{"compound": "Sr3Zr2SnO9", "space_group": "Cmmm", "method": "B3LYP", "computed band gap [eV]": 5.8}
{"compound": "SnGeSi10", "space_group": "No. 8", "system": "neutral silicon-site vacancy (V_Si) (site 2 of 6), 36-atom cell", "method": "SCAN", "remark": "doubtful", "net spin moment of the cell [μB]": 0.245, "largest spin moment on one atom [μB]": 0.042}